Simulation summary

| crystal | space group | system | theory | formation energy [eV] |
|---|---|---|---|---|
| Y3In | P63/mmc | neutral point defect V_Y, Y-rich | PBEsol | 1.0 |